DFT results

## aqueous Si(CH3)3-OSiH3, before any attack on the bond shown by the dash
B3LYP-D4/C-PCM results
Si-O distance (bond to the leaving group): 1.673 Å

## product complex of the gas-phase reaction Al(CH3CH(CH3)O)(CH3)2 + SiF(OSiH3)3 → Al(CH3)2F + Si(OSiH3)3(OCH(CH3)2), singlet; second reactant: a molecular model of a fluoride; surface modeled: silica
ωB97X-D3(BJ) results
Si-O distance (bond that the reaction forms): 1.69 Å
Si-O Mayer bond order (bond that the reaction forms): 0.93

## an intermediate of the gas-phase reaction Al(CH3CH(CH3)O)(CH3)2 + Si(NH2)4 → Al(CH3)2(NH2) + Si(NH2)3(OCH(CH3)2), singlet, with both the old and the new bonds; second reactant: a molecular model of an amino group; surface modeled: silicon nitride
ωB97X-D3(BJ) results
Si-O distance (bond that the reaction forms): 1.80 Å
Si-O Mayer bond order (bond that the reaction forms): 0.67

## first transition state in the aqueous cleavage of the Si-O bond of Si(CH3)3-OH (a cluster model of a low-k organosilicate) by F⁻, 3 further explicit waters, etchant at 1 mol/L, associative path; at this point: Si-F forms
B3LYP-D4/C-PCM results
Si-O distance (bond to the leaving group): 1.771 Å
magnitude of the imaginary frequency: 116 cm-1
Si-F distance (forming bond): 2.398 Å
angle between the forming bond and the bond to the leaving group: 175 degrees

## the third intermediate in the aqueous cleavage of the Si-O bond of Si(OSiH3)(OH)2-OSiH3 (a cluster model of SiO2) by water (helped by F⁻), 3 further explicit waters, etchant at 1 mol/L, associative path; at this point: adduct
B3LYP-D4/C-PCM results
Si-O distance (bond to the leaving group): 1.976 Å

## first transition state in the aqueous cleavage of the Si-O bond of Si(OSiH3)2(OH)-OSiH3 (a cluster model of SiO2) by acid hydrolysis with H3O⁺, 3 further explicit waters, etchant at 1 mol/L, associative path; at this point: Si-O forms
B3LYP-D4/C-PCM results
Si-O distance (bond to the leaving group): 1.672 Å
magnitude of the imaginary frequency: 98 cm-1
Si-O distance (forming bond): 2.250 Å
angle between the forming bond and the bond to the leaving group: 178 degrees

## first intermediate in the aqueous cleavage of the Si-O bond of Si(OH)F2-OSi(OH)3 (a cluster model of SiO2) by water, 3 further explicit waters, in pure water, associative path; at this point: adduct
B3LYP-D4/C-PCM results
Si-O distance (bond to the leaving group): 1.632 Å

## first transition state in the aqueous cleavage of the Si-O bond of Si(OH)3-OSi(OH)3 (a cluster model of SiO2) by water (helped by ethylenediamine), 3 further explicit waters, etchant at 1 mol/L, associative path; at this point: Si-O forms and H transfer
B3LYP-D4/C-PCM results
Si-O distance (bond to the leaving group): 1.637 Å
magnitude of the imaginary frequency: 123 cm-1
Si-O distance (forming bond): 2.111 Å
angle between the forming bond and the bond to the leaving group: 83 degrees